Calculated properties

r²SCAN+rVV10 gives the band of the bend of CH bonded to two C and Ru (the 2nd highest in wavenumber of 5 such; 2 modes per cell) at the reacting site after the step RuCp2 → C10H9Ru* + H* (RuCp2 dissociates at a C-H bond of a ring) on (2×2)-O/Ru(0001), 0.25 ML in hcp hollow sites (lateral cell size 1.0 nm²) (remark: such values missed their lab check in r2SCAN+rVV10; the product may have lower forms) a harmonic band position averaged over modes with intensities as weights of 1266 cm⁻¹ and a harmonic frequency with H replaced by D of 1078 cm⁻¹.
rev-vdW-DF2 predicts that the band of the Ge-H stretch of GeH bonded to three Ge (4 modes per cell) at the reacting site before the step S-H* + HfCl4 → S-HfCl3* + HCl on Ge(100)-(2×1), with one SH and one H on each dimer, and every SH on the same side of the row (1.3 nm² cell) has a harmonic band position averaged over modes with intensities as weights of 1977 cm⁻¹.
PBEsol predicts that the band of the bend of OH bonded to two Zr (mixed with the antisymmetric Zr-O stretch of OH bonded to two Zr; the 3rd highest in wavenumber of 4 such; 4 modes per cell) on hydroxylated m-ZrO$_2$(001) (7.5 μ-OH per nm²) (lateral cell size 1.1 nm²) (remark: such values missed their lab check in r2SCAN+rVV10; less sure, as it couples to atoms that were held) has a harmonic band position averaged over modes with intensities as weights of 601 cm⁻¹.
RPBE at r²SCAN's lattice predicts that substitutional Ge on the La site adjacent to substitutional Al on the La site in hexagonal lanthanum sesquioxide (charge -1, C1 but nearly Cs symmetry, local vibrational mode: the 3rd highest of 4, mainly a stretch of O-Al) (remark: its lab check passed, but had no case like this) has a harmonic wavenumber of 632 cm⁻¹.
PBEsol gives the band of the rock of NH2 bonded to two Si (one mode per cell) at the reacting site after the step N-MoF5* + N2H4 → N-MoF4(NHNH2)* + HF (earlier: MoF6 binds at N-H and loses F as HF; one surface proton had also moved) on β-Si$_3$N$_4$(0001) covered with NH$_2$ (6.0 nm⁻²) and NH (6.0 nm⁻²) (lateral cell size 1.5 nm²) (remark: such values missed their lab check in r2SCAN+rVV10; the product may have lower forms; less sure, as it couples to atoms that were held) a harmonic wavenumber of 791 cm⁻¹.
PBEsol gives the band of the O-H stretch of weakly hydrogen-bonded OH bonded to Si (the higher in wavenumber of 2 such; 2 modes per cell) at the reacting site before the step O-H* + Hf(MeCp)2Me(OMe) → O-Hf(MeCp)2(OMe)* + CH4 on α-cristobalite SiO$_2$(101) surface with 4.9 single silanol groups per nm² (lateral cell size 1.6 nm²) (remark: such values missed their lab check in r2SCAN+rVV10) a harmonic band position averaged over modes with intensities as weights of 3588 cm⁻¹.
r2SCAN predicts that a P antisite on the In site adjacent to substitutional Mg on the In site in ZB indium monophosphide (charge -1, C1 symmetry, local vibrational mode: the 9th highest of 14 found about its light atoms, mostly of atoms other than the defect's P and Mg, in a phonon gap) (remark: its lab check passed, but had no case like this; further local modes may be missing) has a harmonic wavenumber of 265 cm⁻¹.
rev-vdW-DF2 gives the band of the Hf-N stretch of N bonded to two C and Hf (mixed with the motion of the slab's own bonds; the lower in wavenumber of 2 such; one mode per cell) at the reacting site after the step N-H* + Hf(NEtMe)4 → N-Hf(NEtMe)3* + HNEtMe on silicon (100)-(2×1) surface with one NH$_2$ group and one hydrogen atom per dimer and the groups lined up on one side of the row (lateral cell size 1.2 nm²) (remark: the product may have lower forms; less sure, as it couples to atoms that were held) a harmonic wavenumber of 306 cm⁻¹.
rev-vdW-DF2 gives the band of the Ir-C stretch of CH3 bonded to Ir (one mode per cell) at the reacting site after the step GaMe3 → GaMe2* + Me* on bare Ir(111) surface (lateral cell size 1.0 nm²) (remark: such values missed their lab check in r2SCAN+rVV10; the product may have lower forms) a harmonic wavenumber of 490 cm⁻¹.
rev-vdW-DF2 gives the band of the antisymmetric Mo-F stretch of F bonded to Mo (one mode per cell) at the reacting site before the step O-MoF5* + H2O → O-MoF4(OH)* + HF (earlier: MoF6 binds at O-H and loses F as HF) on hydroxylated monoclinic HfO2(-111), with 2.3 terminal OH and 2.3 bridging OH per nm² (1.3 nm² cell) (remark: such values missed their lab check in r2SCAN+rVV10; other bonds also changed, which the equation doesn't show) a harmonic wavenumber of 631 cm⁻¹.
RPBE at r²SCAN's lattice gives substitutional Zr on the Y site adjacent to substitutional Si on the Y site in cubic yttrium sesquioxide in Ia$\bar{3}$ (charge -2, C1 symmetry, local vibrational mode: the only one found about its light atoms, mainly a stretch of O-Si) (remark: its lab check passed, but had no case like this) a harmonic wavenumber of 652 cm⁻¹.
rev-vdW-DF2 predicts that the band of the Si-O stretch of OH bonded to Si (the higher in wavenumber of 2 such; one mode per cell) at the reacting site before the step O-H* + Hf(NMe2)4 → O-Hf(NMe2)3* + HNMe2 on fully OH-covered Si-face 4H-SiC(0001) surface (one OH on each surface Si) (lateral cell size 1.0 nm²) (remark: an idealized termination) has a harmonic wavenumber of 875 cm⁻¹.
r2SCAN gives C on Al's site next to C on O's site in α-Al2O3 in R-3c (charge 0, C1 symmetry, local vibrational mode: the 2nd highest of 3) (remark: its lab check passed, but had no case like this) a harmonic wavenumber of 1088 cm⁻¹, a wavenumber ν̃ in the harmonic approximation with both defect C atoms labelled with C-13 instead of C-12 of 1059 cm⁻¹ and a harmonic frequency ω with an O atom 1.37 Å away from the defect's C labeled as ¹⁸O instead of ¹⁶O of 1078 cm⁻¹.
PBEsol predicts that N on Se's site next to a vacancy of Se in 2H-WSe2 in P63/mmc (2H polytype, at the measured lattice, charge 0, C1 but nearly C3v symmetry, local vibrational mode: the 3rd highest of 3) has a harmonic wavenumber of 456 cm⁻¹.
PBEsol predicts that the band of the O-H stretch of hydrogen-bonded OH bonded to two Zn (one mode per cell) at the reacting site after the step O-SiH3* + H2O → O-SiH2(OH)* + H2 (earlier: SiH3(NiPr2) binds at O-H and loses NiPr2 as HNiPr2) on amorphous InGaZnO$_4$ with a surface OH density of 6.9 nm⁻² (lateral cell size 1.2 nm²) (remark: such values missed their lab check in r2SCAN+rVV10; one small patch, and a learned potential made the glass; the product may have lower forms) has a harmonic wavenumber of 3432 cm⁻¹.
PBEsol at r²SCAN's lattice predicts that a F interstitial adjacent to substitutional Sn on the Ga site in wurtzite gallium mononitride (charge +1, C1 symmetry, local vibrational mode: the 3rd highest of 3, mainly a stretch of Ga-F, in a phonon gap) (remark: its lab check passed, but had no case like this) has a harmonic wavenumber of 414 cm⁻¹.